First-principles data

DFT-r2SCAN predicts that ErYCu₂O₂S₂ (space group P4mm, no. 99) has a VB1–VB2 splitting of 0.00 eV.
r²SCAN+rVV10 gives C₂₄H₃₄O₁₄ (space group P1̄, no. 2) a VB1–VB2 splitting of 0.01 eV.
r²SCAN+rVV10 predicts that Tl₂MgSnS₄ (space group I4̄2m, no. 121) has a VB1–VB2 splitting of 0.96 eV.
r²SCAN+rVV10 gives Ba₃Nb₂S₉ (space group P2₁/c, no. 14) a VB1–VB2 splitting of 0.00 eV.